Calculated properties

the reactant complex of the gas-phase ligand exchange Co(acac)2 + AlH(CH3)2 → CoH(acac) + Al(acac)(CH3)2, quartet; acac: acetylacetonate
functional: ωB97X-D3(BJ)
Co-O bond length (bond that breaks during the reaction): 1.98 angstrom
Mayer bond index of the Co-O bond that the reaction cleaves: 0.79
Al-H bond length (bond that breaks during the reaction): 1.61 angstrom
Mayer bond index of the Al-H bond that the reaction cleaves: 0.94
cobalt–hydrogen distance for the bond that the reaction forms: 4.38 angstrom
Mayer bond order of the Co–H bond formed in the reaction: 0.00